{"formula": "monoclinic Y₂IrSn₂", "sg": "C2/m", "xc": "r2SCAN", "Y 4d electron count per atom (filled states)": 2.0, "yttrium 4d band centre (filled states only, Fermi level at zero) [eV]": -2.23, "Ir 5d electron count per atom (filled states)": 8.1, "iridium 5d band centre (filled states only, Fermi level at zero) [eV]": -2.57, "Sn 5s electron count per atom (filled states)": 1.3, "tin 5s band centre (filled states only, Fermi level at zero) [eV]": -7.89}